| Compound | Symmetry | System | Functional | Remark | Result | lab value |
|---|---|---|---|---|---|---|
| Sn2S3 (tin sesquisulfide) | - | neutral point defect V_Sn (6-fold site) in a sheet, simulation box of 30 atoms | PBEsol | doubtful | valence band maximum below the vacuum level 5.62 eV | - |
| Ti5Al2C3 MAX phase | - | point defect In_Al, 16.7% In substitution | SCAN | - | density of states N(E) averaged over approximately EF ± 0.4 eV 0.329 states/eV per atom | - |
| Ca2Pt3AlSi4 | C222 | point defect Ir_Pt (4-fold site), substitution level 1/9 | optB88-vdW | - | density of states N(E) averaged over approximately EF ± 0.4 eV 0.384 states/eV per atom | - |
| SnTe3 | P4/nmm | (110) surface plane, d_slab = 9.3 Å | MS-PBEl | doubtful: it includes the strain energy of another functional's geometry | surface energy per unit area 0.15 J/m2 | - |
| Ba3Cu3Si2 | R-3m | neutral point defect H_i, simulation box of 32 atoms | r2SCAN | - | density of states N(E) averaged over approximately EF ± 0.4 eV 0.365 states/eV per atom | - |
| SrHN | Cmcm | (001) surface plane, d_slab = 13.6 Å | optB88-vdW | doubtful: it includes the strain energy of another functional's geometry | surface energy per unit area 0.47 J/m2 | - |
| CoNi2Ga3 | P4/mmm | point defect Fe_Co, substitution level 1/4 | PBEsol+DMFT | - | max. long-lived d moment (PM state) 0.281 μB; largest instantaneous d-electron local moment 1.715 μB | - |
| CdTe (cadmium telluride) | P42/mnm | point defect As_Te, substitution level 1/16 | r2SCAN | - | calculated widest gap in the density of states around EF 1.217 eV; calculated occupied-unoccupied gap 0.000 eV | undoped CdTe (F-43m): band gap 1.5 eV (bulk) |
| ordered Ge0.75Si0.25 | Pmma | - | HISS+SOC | - | calculated widest gap in the density of states around EF 1.095 eV; calculated occupied-unoccupied gap 1.095 eV | - |
| KIrF6 (potassium hexafluoroiridate(V)) | R-3m | (11-20) surface plane, d_slab = 15.2 Å | HISS | - | valence band maximum below the vacuum level 9.57 eV | - |
| NbW8 | I4/mmm | (100) surface, 9.5 Å film | r2SCAN | - | surface energy per unit area 4.29 J/m2 | - |
| RbPbAs | P63mc | point defect Ga_Pb, substitution level 1/8 | HSE06 | - | calculated widest gap in the density of states around EF 0.618 eV; calculated occupied-unoccupied gap 0.000 eV | - |
| rhombohedral barium bismuthate | R-3 | (11-20) surface plane, d_slab = 9.3 Å | r2SCAN | - | electron affinity (EA) 4.44 eV | - |
| Co5Pd3 | P3m1 | - | r2SCAN | - | formation energy 0.04 eV per atom | - |
| Ga5AlP6 | P-4m2 | - | PBEsol | - | calculated widest gap in the density of states around EF 1.409 eV; calculated occupied-unoccupied gap 1.409 eV | - |
| CaLaSi2 | Cmcm | (001) surface plane, d_slab = 13.1 Å | BLYP | - | density of states N(E) averaged over approximately EF ± 0.2 eV 0.481 states/eV per atom | - |
| CsVCl6 | F-43m | (110) surface, 10.6 Å film | HSE06 | - | valence band maximum below the vacuum level 7.95 eV | - |
| SnGe2STe2 | P3m1 | neutral point defect V_Sn, supercell size: 24 atoms, reference: pure elements | MACE-MPA-0 (machine-learned potential) | - | formation energy 0.44 eV | - |
| HfTiInN | P-3m1 | (10-10) surface plane, d_slab = 8.2 Å | r2SCAN+SOC | - | density of states N(E) averaged over approximately EF ± 0.2 eV 0.760 states/eV per atom | - |
| Ti2MoCu | Fm-3m | neutral Mo-on-Ti antisite, 32-atom cell, from the pure elements | N12 | doubtful: it includes the strain energy of another functional's geometry | formation energy 0.71 eV | - |
| TlHgInCl6 | P312 | neutral point defect Li_i, simulation box of 27 atoms | TASK | doubtful | total magnetization of the cell 1.002 μB; maximum site-projected spin moment 0.168 μB | - |
| CaZrP2 | - | (11-20) thin film, about 9 Å thick, orientation given in the ordered crystal's axes, with cadmium in place of the outermost calcium | PBEsol | - | mean distance to the closest neighbouring atom 2.580 Å; vertical distance between the top and bottom atoms 7.865 Å; substituent–host NN distance in the slab 2.571 Å | - |
| TaRe3S4Te4 | R3m | P substituting for Te (next to 3 Re), 1 in 16 | r2SCAN | - | density of states N(E) averaged over approximately EF ± 0.4 eV 0.382 states/eV per atom | - |
| NiV2F12 | P-1 | neutral point defect Va_V, simulation box of 45 atoms | HSE06 | doubtful: the run may have ended in a false, metastable or unconverged electronic or spin state | total magnetization of the cell 9 μB | - |